Crystal & Functional & Remark & Result \\
\hline
LaRh$_2$ (111) [Fd$\bar{3}$m] on SnNb$_2$O$_6$ (100) [C2/c] & r2SCAN+rVV10 & this method failed a lab check: work of separation & work of interfacial separation 2.96 J/m² \\
KErTe$_2$ (0001) [R$\bar{3}$m] on MoSe$_2$ (0001) [P6$_3$/mmc] & r2SCAN+rVV10 & - & work of interfacial separation 0.31 J/m²; shortest interfacial contact distance 3.27 Å; interface dipole potential step ΔV -2.49 eV \\
BaWO$_4$ (101) (scheelite type)/Rh (111) interface & r2SCAN+rVV10 & this method failed a lab check: a work of adhesion's change between two substrates & work of separation (WoS) 0.71 J/m²; adhesion work (no more than twice the surface energy of the metal) 0.71 J/m²; wetting angle θ 137 deg \\
YF$_3$ (010) (β-YF3 type)/Pb (111) interface & r2SCAN+rVV10 & this method failed a lab check: a work of adhesion's change between two substrates & work of separation (WoS) 0.27 J/m²; adhesion work (no more than twice the surface energy of the metal) 0.27 J/m²; wetting angle θ 114 deg \\
Fm-3m Ag(110) on P63/mmc MnTe(0001) & r2SCAN+rVV10 & this method failed a lab check: work of separation & work of interfacial separation 1.00 J/m² \\
P21212 Pd7Se4(010) on P6/mmm ScB2(11-20) & r2SCAN+rVV10 & - & work of interfacial separation 3.85 J/m²; shortest interfacial contact distance 2.21 Å; contact potential V$_c$ 1.39 eV \\
Cu$_2$HgGeS$_4$ (110) [I$\bar{4}$2m] on GeSb$_2$Te$_4$ (0001) [R$\bar{3}$m] & r2SCAN+rVV10 & - & work of interfacial separation 0.34 J/m²; shortest interfacial contact distance 2.52 Å; interface dipole potential step ΔV 0.76 eV \\
BaAg$_5$ (0001) [P6/mmm] on SnS$_2$ (0001) [P$\bar{3}$m1] & r2SCAN+rVV10 & this method failed a lab check: work of separation & work of interfacial separation 1.04 J/m² \\
Fm-3m Li2S(110) on P-4m2 AlInAs2(112) [zincblende (110)] & r2SCAN+rVV10 & - & work of interfacial separation 1.18 J/m²; shortest interfacial contact distance 2.37 Å; interface dipole potential step ΔV -1.34 eV \\
Na(110) on Ga2O3(010) (β-gallia structure) & r2SCAN+rVV10 & this method failed its lab check & work of separation (WoS) 1.84 J/m²; adhesion work (no more than twice the surface energy of the metal) 0.53 J/m²; wetting angle θ 0 deg \\
R-3c AlF3(01-12) on Pnma GeSe(100) & r2SCAN+rVV10 & - & work of interfacial separation 0.20 J/m²; shortest interfacial contact distance 2.83 Å; interface dipole potential step ΔV -0.10 eV \\
Fm-3m CoSi2(111) on Fm-3m MgSe(100) & r2SCAN+rVV10 & this method failed a lab check: work of separation & work of interfacial separation 0.63 J/m² \\